| Compound | Symmetry | System | Functional | net spin magnetization integrated over the cell [μ_B] | Largest atomic spin magnetic moment [μ_B] |
|---|---|---|---|---|---|
| CrAsTe | #198 | neutral As on the Cr site, cell size N_atoms = 24 | r²SCAN+rVV10 | 21 | 3.129 |
| CdBi2PbO6 | R3 | N substituting for O (site 1 of 2), 1 in 24 | DFT-PBEsol | 1 | 0.361 |